the reaction Ru(PhEt)* → Ru* + PhEt* on Ru(10-11), PhEt: ethylbenzene by harmonic transition-state theory on r2SCAN+rVV10//rev-vdW-DF2 (remark: the same calculation in rev-vdW-DF2 missed its lab check on barriers; DFT didn't follow the whole path) → log10 of the reverse reaction rate per site in s⁻¹ at unit coverages and 300 °C -0.6